[r2SCAN meta-GGA] Th₂N₂S in P-3m1, #164: energy of formation = -2.27 eV/atom
[r2SCAN meta-GGA] KCuOF₂ in P4/mmm, #123: energy of formation = -1.74 eV/atom
[r2SCAN+D4] TeSe in P3221: energy of formation = -0.01 eV/atom
[r2SCAN+rVV10] HfNF in R-3m: energy of formation = -2.86 eV/atom
[r2SCAN meta-GGA] Au₂TlPb₃ in P-4m2, #115: energy of formation = -0.05 eV/atom
[r2SCAN+rVV10] Pt₃Bi₂ in P-6m2, #187: energy of formation = 0.04 eV/atom
[r2SCAN meta-GGA] MoSi2-type Ti2Zn in I4/mmm: energy of formation = -0.18 eV/atom
[r2SCAN meta-GGA] ZnAu₂O₄ in Fddd, #70: energy of formation = -0.50 eV/atom